Computed values

Formula & Symmetry & Case & Functional & Result \\
\hline
ZrWSe8 & P422, no. 89 & - & PET-OMat-S (machine-learned potential) & bulk modulus 50 GPa \\
CuFeOTe & P4/nmm & +2.4% biaxial strain in the (001) plane & rev-vdW-DF2 & strain normal to the (001) plane -1.406 % \\
Li2PbNAs & P4/mmm, no. 123 & (001)-plane biaxial strain: -0.5% & MACE-MPA-0 (machine-learned potential) & lowest optical phonon at the zone centre (negative if imaginary) -60.35 cm⁻¹ \\
W2MoTe2SSe3 & - & freestanding sheet & PW91 & mean electron mass 0.54 electron masses \\
HCdOCl & P63mc, no. 186 & +2.4% [11-20] uniaxial strain, lateral dimensions fixed & PBE0@PBE & calculated band gap 4.56 eV \\
Ti2CoCu & P4/mmm & +6.75% shear strain between [100] and [001] & WC & calculated band gap 0.00 eV \\
NiAs-type MoN & P63/mmc, no. 194 & uniaxially strained by -1.5% along [1-100] & PET-OMAD-S (machine-learned potential) & lowest optical phonon at the zone centre (negative if imaginary) 175.3 cm⁻¹ \\
Ta2Nb2AsP3 & C2, no. 5 & - & LDA & volume 15.7 Å³ per atom \\
Bi2TiAlO6 & I4/m & at 12 GPa & LDA & density of states within about 0.2 eV of the Fermi level 0.322 states/eV per atom \\
InGa7P5As3 & Cm, no. 8 & uniaxially strained by +1% along [010] & GGA-PBE & longest distance from As to its first shell of neighbours 2.507 Å; mean transverse strain -0.218 % \\
Fe3RhCo2 & Pmma, no. 51 & uniaxially strained by -0.8% along [001] & GGA-PBE & net moment 2.19 μB per atom \\
ScAsO4 & I-4, no. 82 & - & GGA-PBE & density 2.200 g/cm³; lattice constant a 5.770 Å; lattice constant c 8.336 Å; mean distance from the Sc site to its 4 nearest neighbours 1.967 Å \\